First-principles data

Within LAK on r2SCAN geometries, an O atom (bonded to 1 In, 1 Ga and 2 Zn; 3.17 Å from the defect) at an O vacancy (charge +2; the missing O was bonded to 2 In, 1 Ga and 1 Zn; nearest metals Zn at 2.5 Å, In at 2.5 Å, Ga at 2.7 Å, In at 2.8 Å and Zn at 3.1 Å) in am-InGaZnO4 (remark: such values missed their lab check; a learned potential made the glass) is found to have a ¹⁷O quadrupolar coupling constant C_Q of 3.23 MHz.